Simulation summary

initially bare Si(100), with buckled dimers (p(2×2)), after adsorbing 5.1 HCl per nm², removal of one surface atom as SiCl4(g), 1.18 nm² cell / RPBE//r²SCAN+rVV10 (remark: not checked against measurements; a rebuilt layer, which a real surface needn't reach; an upper bound) / lowest removal energy found among the sites, with any ligands supplied by the surface 2.54 eV
HBr-treated amorphous HfO2 (bare before treatment, 2.5 HBr/nm² adsorbed), removal of one surface atom as H2O(g), in-plane supercell area: 1.20 nm2 / rev-vdW-DF2//r²SCAN+rVV10 (remark: not checked against measurements; a rebuilt layer, which a real surface needn't reach; an upper bound; one patch of a glass that a learned potential made) / lowest removal energy found among the sites, with any ligands supplied by the surface 1.37 eV
rearranged form of amorphous SiO2 with free OH, after adsorbing 4.1 HCl per nm², removal of one surface atom as H2O(g), 1.45 nm² cell / RPBE//r²SCAN+rVV10 (remark: not checked against measurements; a rebuilt layer, which a real surface needn't reach; an upper bound; one patch of a glass that a learned potential made) / lowest removal energy found among the sites, with any ligands supplied by the surface 0.28 eV
bare Cu(100) following oxygen adsorption, 23.7 × 10¹⁴ cm⁻² O added, removal of one surface atom as Cu(g), in-plane supercell area: 1.01 nm2 / r²SCAN+rVV10 (remark: not checked against measurements; a rebuilt layer, which a real surface needn't reach; an upper bound; its electronic state is in doubt; r2SCAN+rVV10's magnetism here may be an artefact) / lowest removal energy found among the sites, with any ligands supplied by the surface 4.42 eV
bare Al(111) following hydrogen adsorption, 4.8 × 10¹⁴ cm⁻² H added, removal of one surface atom as AlH3(g), in-plane supercell area: 0.83 nm2 / RPBE//r²SCAN+rVV10 (remark: not checked against measurements; a rebuilt layer, which a real surface needn't reach; an upper bound) / lowest removal energy found among the sites, with any ligands supplied by the surface 0.88 eV
initially bare Si0.5Ge0.5(100), with buckled dimers (p(2×2)), after adsorbing 9.8 F per nm², removal of one surface atom as SiF3(g), 1.23 nm² cell / RPBE//r²SCAN+rVV10 (remark: not checked against measurements; a rebuilt layer, which a real surface needn't reach; an upper bound; one random arrangement of the alloy) / lowest removal energy found among the sites, with any ligands supplied by the surface 2.14 eV
TiN(100), starting from the clean surface, with 5.6 N per nm² each exchanged for 2 O, removal of one surface atom as NO(g), in-plane supercell area: 0.71 nm2 / RPBE//r²SCAN+rVV10 (remark: not checked against measurements; a rebuilt layer, which a real surface needn't reach; an upper bound) / lowest removal energy found among the sites, with any ligands supplied by the surface 6.71 eV
HF-treated amorphous InGaZnO4 (bare before treatment, 6.0 HF/nm² adsorbed), removal of one surface atom as InF3(g), in-plane supercell area: 1.16 nm2 / RPBE//r²SCAN+rVV10 (remark: not checked against measurements; a rebuilt layer, which a real surface needn't reach; an upper bound; one patch of a glass that a learned potential made) / lowest removal energy found among the sites, with any ligands supplied by the surface 2.52 eV